{"formula": "the reaction Zr(cyclo[CCHCHCHCH])(N(CH3)2)3* → Zr(N(CH3)2)3* + cyclo[CCHCHCHCH]* on Al-terminated D023-ZrAl3(110)", "xc": "RPBE//rev-vdW-DF2", "remark": "this method puts whole depositions too far uphill", "reaction energy (each species adsorbed separately) [eV]": -0.22}
{"formula": "H2O* + F* → HF* + OH* on Mo(321) predosed to 10.8 F per nm²", "case": "surface cell area 1.11 nm²", "xc": "r2SCAN+rVV10//rev-vdW-DF2", "remark": "not checked against measurements", "reaction energy (each species adsorbed separately) [eV]": -0.01}